compound	case	method	remark	result
[Fe(CH3S)(H2O)5]²⁺ in aqueous solution	octahedral, sextet, ligand bound by 1 thiol S; ligand, in any protonation state: methanethiolate	B3LYP-D4/C-PCM with no outer waters	a ligand is largely a radical, so the oxidation state is only formal	bond length from Fe to the ligand's thiol S 2.299 Å; r_min(Fe–O_water) 2.101 Å; d_max(Fe–OH2) 2.203 Å
bare Ru(0001) vs. methylated a-SiO2 as a SiOCH model (2.8 nm⁻² Si-CH3, 1.4 nm⁻² OH)	initial uptake of bis(2,4-dimethylpentadienyl)ruthenium after the inhibitor acetylacetone (enol) (100 Pa; a full layer wherever it stays), precursor at 10 Pa	transition-state theory on rev-vdW-DF2//r²SCAN+rVV10 (no better than guessing on published processes)	this method missed its lab check on sticking probabilities; first steps on ideal surfaces, not a film's selectivity; one patch of a glass that a learned potential made; the slab may have a lower form; this approach missed its lab check on selectivity; uptake on Ru(0001) may be too high; uptake on SiOCH may be too low	base-10 logarithm of the uptake rate on Ru(0001) relative to SiOCH at 150 °C 0.7; base-10 logarithm of the uptake rate on Ru(0001) relative to SiOCH at 250 °C 0.2; base-10 logarithm of the uptake rate on Ru(0001) relative to SiOCH at 350 °C -0.2
CH3C(CH3)NCCH(ads) → CH3C(CH2)NCCH(ads) + H(ads) on CoSi(100) with mixed Co/Si termination	-	rev-vdW-DF2	this method missed its lab check	forward activation barrier from the adsorbed reactant 0.41 eV; Ea,app (from the gas-phase reactant) -2.23 eV
wurtzite GaN with 45.8% Sc on the cation sublattice	stress-free, one quasi-random Ga26Sc22N48 cell	DFT (PBEsol)	not checked against measurements	kt^2 17.5 %
free pair of neutral bromine and xenon atoms	lowest electronic state found, relative to the separate atoms	scalar-relativistic CCSD(T)	not checked against measurements	interatomic potential at 2.4 Å 1.582 eV; interatomic potential at 2.6 Å 0.687 eV; interatomic potential at 2.8 Å 0.273 eV; interatomic potential at 3 Å 0.091 eV
wurtzite GaN(0001) sandwiched between short-circuited W-terminated WN(0001) electrodes	8 cation planes thick, NiAs-type WN strained to fit the film, single domain	HSE06 band edges on the r²SCAN+rVV10 line-up	this method missed its lab check; an interface reacted; carriers spilled into the film in r2SCAN+rVV10, so barriers and fields reflect a pinned band edge, not the interface; in GaN, electron barriers came out too high and hole barriers too low	electron SBH at the interface on the tail side of the polarization vector -0.02 eV; electron Schottky barrier height with polarization pointing toward the interface 0.64 eV; depth of the valence-band maximum below the electrode Fermi level (P away from the interface) 3.25 eV; p-type Schottky barrier with polarisation pointing towards the interface 2.60 eV
amorphous Al2O3 with 7.2 OH per 100 Å² of surface	reaction O-H* + SiH3Cl → O-SiH3* + HCl, 1.11 nm² cell, gas at 10 Pa	transition-state theory on ωB97M-V//r²SCAN+rVV10	r2SCAN+rVV10 missed its lab check on sticking probabilities; a higher saddle may lie on the way; includes a surface proton's move; one patch of a glass that a learned potential made; other bonds change too; the saddle may be that of another motion; the slab has a lower form	Arrhenius activation energy for reaction from the adsorbed state (250 °C) 0.64 eV; log10 of the first-order rate constant for reaction of the adsorbed species, in s⁻¹, at 250 °C 6.4
the reaction SiF2* → SiF* + F* on Mo(321)	-	optB88-vdW//rev-vdW-DF2	not checked against measurements	energy of reaction with all species adsorbed separately -0.84 eV